First-principles data

Crystal, System, Theory, Remark, Result
W in place of one Si atom 4.4 Å below the Si-terminated C54-TiSi2(111) surface, axes a < b < c, r2SCAN+rVV10 on rescaled rev-vdW-DF2 geometries, the same calculation in rev-vdW-DF2 missed its lab check on pure metals; the clean surface is partly reconstructed, energy to replace one silicon atom with tungsten using the elemental solids as reservoirs 2.01 eV
I substituting for one Si atom in the top layer of the Co/Si-terminated CoSi(100) surface, relaxed I position: off-site, RPBE on rescaled rev-vdW-DF2 geometries, the same calculation in rev-vdW-DF2 missed its lab check on pure metals; the clean slab may be magnetic, "E_sub (I from HI(g) − ½H2(g), Si to Si(s)) 0.18 eV"